Computed values

RPBE//rev-vdW-DF2 predicts that the reaction Rh(acac)(cod)* + O* → Rh(cyclo[CCH2CH2CHCHCH2CH2CH])(acac)* + OH* on Rh(100) (acac: acetylacetonate, cod: 1,5-cyclooctadiene) (remark: this method puts whole depositions too far uphill) has a reaction energy relative to isolated adsorbed species, without coadsorbate interactions of -0.53 eV.

rev-vdW-DF2 gives CH₂C(CH)CH₂ adsorbed on HfN(100) exposing both Hf and N atoms a minimum adsorbate–surface C–Hf distance of 2.36 Å, a maximum C-H bond length within the adsorbate of 1.11 Å and a longest C-C bond length in the adsorbate of 1.50 Å.

ωB97M-V//ωB97X-D3(BJ) gives the gas-phase formation of Ta(CH₃)₃(OH)₂ and HCl from Ta(CH₃)₃(OH)Cl and H₂O by protonolysis (remark: this method missed its lab check on transition metals' reaction enthalpies) a H(products) − H(reactants) at 298 K of 17.6 kJ/mol, a reaction Gibbs energy ΔrG at 100 °C and 1 bar of 15.2 kJ/mol, a reaction Gibbs energy ΔrG at 200 °C and 1 bar of 14.6 kJ/mol, a reaction Gibbs energy ΔrG at 300 °C and 1 bar of 13.8 kJ/mol and a reaction Gibbs energy ΔrG at 400 °C and 1 bar of 12.9 kJ/mol.

transition-state theory on RPBE//r²SCAN+rVV10 gives the reaction CH3* + H* → CH4(g) (recombinative desorption) at two bonded surface atoms (In-CH3 and Sb-H) on otherwise clean (110)-oriented InSb surface (1.80 nm² cell) (remark: r2SCAN+rVV10 missed its lab check on barriers) a log10[k(300 °C)/s⁻¹] of 1.9, a log10[k(400 °C)/s⁻¹] of 3.5 and a log10[k(500 °C)/s⁻¹] of 4.7.

HSE06 gives As at the Ga site near the interface of pseudomorphic In₀.₅Ga₀.₅As on an InP(001) substrate (2.3 Å into the In0.5Ga0.5As from interface 1, at a site bonded to 4 As) (remark: one site in one model; this method missed its lab check) an effective U for charge state +1 of 0.29 eV.

LDA predicts that an SnS-type monolayer of SiGeTe₂ (Si and Te above, Ge and Te below) (relaxed from a polar start) (remark: not checked against measurements; another form is lower than the polar one) has an energy of the valence band top measured from the vacuum level above of -4.029 eV and a CB edge position vs. top vacuum level of -3.660 eV.

rev-vdW-DF2//r²SCAN+rVV10 gives the ligand transfer F* + CH3COCl → Cl* + CH3COF, which hands Cl to a top Ga atom (originally bonded to 3 F and 2 O) on (010) surface of fluorinated β-Ga₂O₃, 11.6 F atoms/nm² (1.37 nm² cell) (remark: not checked against measurements; the surface is metastable, as it has a lower form) an adsorption energy of the unreacted molecule (negative = exothermic) of -0.97 eV.

RPBE//rev-vdW-DF2 predicts that the reaction Pt(CH3)2(cod)(g) + 11 H2(g) → Pt(s) + 10 CH4(g) (cod: 1,5-cyclooctadiene) (remark: this method missed its lab check, putting depositions too far uphill) has a ΔEel for the reaction of -11.25 eV, a free energy change of the reaction at 200 °C, 1 bar of each gas of -9.32 eV, a free energy change of the reaction at 300 °C, 1 bar of each gas of -9.23 eV and a free energy change of the reaction at 400 °C, 1 bar of each gas of -9.10 eV.